r²SCAN run on ScMoFe (space group Imma) finished: G-modulus = 54.8 GPa, modulus of elasticity = 144 GPa, Poisson's ratio ν = 0.31, ρ = 6.62 g cm⁻³, bulk modulus (K) = 127 GPa, universal anisotropy index (5G_V/G_R + K_V/K_R − 6) = 0.23
r²SCAN run on NiPtCu (space group I4mm) finished: Ni-3d N(E_F) per eV per Ni atom = 1.62, Pt-5d N(E_F) per eV per Pt atom = 0.65, Cu-3d N(E_F) per eV per Cu atom = 0.24